Simulation summary

α-cristobalite SiO$_2$ (101) with silanol number α$_{OH}$ = 4.9 nm⁻² (single silanols), C atom (in C5H13OSi; bonded to 3 H and Si; one of 2 alike) of the adsorbed product of the step O-SiMe2(NMe2)* + iPrOH → O-SiMe2(OiPr)* + HNMe2 (earlier: SiMe2(NMe2)2 binds at O-H and loses NMe2 as HNMe2), adsorbate coverage of 0.61 per nm²
functional: PBEsol ΔSCF on r²SCAN+rVV10 geometries
remark: its lab check passed, but had no case like this; the product may have lower forms
C 1s binding energy (referenced to the vacuum level of the adsorbate-free surface, calibrated to one measured line): 290.15 eV